a Si dangling bond (backed by two Si and one O) near the interface of HfO2 on Si(001), 0.6 Å into the Si from interface 2, the lower (001) face of Si against HfO2, total charge 0, reaction: among the atoms of Si-F + H2O, a step that breaks Si-F, Hf-O, O-Hf, Hf-O and O-H and forms Si-O, O-Hf, O-H, Hf-F and Hf-O
functional: DFT-r2SCAN
remark: one path at one site in one model; an end point may not be fully relaxed; not checked against measurements
reactant-state energy measured from the neutral passivated site and a gas-phase H2O molecule at infinite separation: -1.05 eV